Formula; Symmetry; System; Method; Remark; Result; experimental value
BaBiFeO6Sr; F-43m, #216; -; DFT (PBE); not the ground state; largest spin moment on one atom 2.480 μB; -
Al2GdO6Yb; P-3m1, #164; under an applied pressure of 10 GPa; rSCAN; 4f moments left out; largest spin moment on one atom 6.736 μB; -
Na3Ni3CrO8; R-3m; -; PBE+U; -; largest spin moment on one atom 2.120 μB; -
Pb4Cr2O7; Cmce; -; PBE+U; -; largest spin moment on one atom 2.900 μB; -
HfO8Ti2V; Imm2, #44; -; r2SCAN meta-GGA; -; largest spin moment on one atom 0.990 μB; -
GdGa2AlO6; Cm; on the lattice of InGa2AlO6; DFT (PBE); -; largest spin moment on one atom 6.760 μB; -
AgCo2BiO4; P4/nmm; -; PBE+U; -; largest spin moment on one atom 2.630 μB; -
CrNa4O6Ti; C2/c, #15; -; PBE+U; -; largest spin moment on one atom 2.150 μB; -
Mo3ReS7Se; P3m1, #156; ε_biax = +2% in the (0001) plane; PBE+D3(BJ); -; "largest spin moment on one atom 0.432 μB; energy relative to the unstrained cell 7.843 meV/atom; mean in-plane stress, positive in tension 3.883 GPa"; -
Al2La3MnO9; P4/mmm, #123; -; DFT (PBE); -; largest spin moment on one atom 3.390 μB; -
VSeO4; P21/c; spins ferromagnetic; DFT (PBE); -; largest spin moment on one atom 1.129 μB; -
B2Fe6Sn5; Amm2, #38; -; DFT (PBE); -; largest spin moment on one atom 1.410 μB; -
Cr3O12Sr4Zr; Cmmm, #65; -; r2SCAN meta-GGA; -; largest spin moment on one atom 2.080 μB; -
manganese(II) aluminate spinel; Fd-3m, #227; -; optB86b-vdW+U; not the ground state; largest spin moment on one atom 4.552 μB; ordered moment 3.91 μB (cubic, for Mn, 4.2 K)
Li2O12TlV6; P-3, #147; -; r2SCAN meta-GGA; -; largest spin moment on one atom 1.520 μB; -
Au6Gd2Zn3; R-3c, #167; -; PBE+U; -; largest spin moment on one atom 6.950 μB; -
Cl6MnRu; -; sheet; AM05; doubtful; largest spin moment on one atom 3.822 μB; -
CrFe2MoO8; C2/m, #12; -; r2SCAN meta-GGA; -; largest spin moment on one atom 3.750 μB; -
O6Pb2RuSn; P4/mmm, #123; under an applied pressure of 9 GPa; DFT (PBEsol); doubtful; largest spin moment on one atom 0.691 μB; -
CeB6; Pm-3m; +1% uniaxial strain along [111]; DFT (PBE); -; "largest spin moment on one atom 0.693 μB; energy relative to the unstrained cell 0.542 meV/atom; uniaxial stress, positive in tension 1.814 GPa"; unstrained CeB6 (CaB6 type, Pm-3m): ordered moment 0.7 μB (for Ce, 1.3 K)
Al2MnTe4; Fmm2, #42; ε_biax = -1.6% in the (001) plane; DFT (PBE); -; largest spin moment on one atom 4.577 μB; -
CoMnO8W2; P2, #3; -1.5% strain applied along the [001] axis; DFT (PBEsol); -; "largest spin moment on one atom 4.100 μB; energy relative to the unstrained cell 1.709 meV/atom; uniaxial stress, positive in tension -3.170 GPa"; -
CdCu2O4Sn; P4mm, #99; -; PBE+U; doubtful; largest spin moment on one atom 0.605 μB; -
Ba4Sc2Fe2O9; Fmmm; -; PBE+U; -; largest spin moment on one atom 3.620 μB; -
BaMnO2S; P4/mmm, #123; -; DFT (PBEsol); -; largest spin moment on one atom 2.317 μB; -
elemental iron; Fm-3m, #225; -; AM05; doubtful; largest spin moment on one atom 0.341 μB; Fe (fcc, Fm-3m): ordered moment 0.7 μB (for Fe, metastable fcc phase)
F6K2MnNa; I4/mmm, #139; +2.4% biaxial (001) strain at constant perpendicular cell length; DFT (PBE); -; "largest spin moment on one atom 3.610 μB; energy relative to the unstrained cell 3.844 meV/atom; mean in-plane stress, positive in tension 1.998 GPa"; -
OsNi2GaO6; P21/c; -; PBE+U; -; largest spin moment on one atom 1.950 μB; -
ReSe8TaW2; Pmm2, #25; -1.6% strain applied along the [001] axis; DFT (PBE); doubtful; largest spin moment on one atom 0.000 μB; -
dysprosium orthoaluminate; R-3c, #167; -; DFT (PBEsol); -; largest spin moment on one atom 4.832 μB; DyAlO3 (Pnma): ordered moment 8.2 μB (for Dy, 1.5 K)
CuF6NiSr; P-31c, #163; -; PBE+U; -; largest spin moment on one atom 1.840 μB; -
vanadium(IV) selenide; -; sheet, biaxially strained in plane by +0.8%; HSE06 hybrid DFT; "not the ground state; doubtful"; largest spin moment on one atom 1.244 μB; -